CoAsP (P21); PBE (remark: doubtful); electron effective mass: 1.18 m_e
Fe2TeS3 (Pm); r2SCAN (remark: doubtful); electron effective mass: 1.01 m_e
Sb4Se3Te3 (Pm), sheet, 2 layers; PBE; electron effective mass: 0.11 m_e
Li2NbBiO6 (R-3); PBEsol; electron effective mass: 0.72 m_e
Sn4S3Se5 (Pm); r2SCAN+D3(BJ); electron effective mass: 0.31 m_e
In3AlGa2Se6 (Cm); PBE+D3(BJ); electron effective mass: 0.20 m_e
PbSn3O4 (Amm2), sheet, 1 layer; LDA (remark: doubtful); electron effective mass: 1.39 m_e
Sc2AlGaO6 (R3); PBEsol; electron effective mass: 2.51 m_e